Task: estimate the RPBE+D3(BJ) result for the (1 1 1) face of vacancy-ordered double perovskite caesium hexachloroplumbate(IV) in No. 225 (12.5 Å film) (remark: doubtful: it includes the strain energy of another functional's geometry).
Answer: surface energy 0.20 J/m²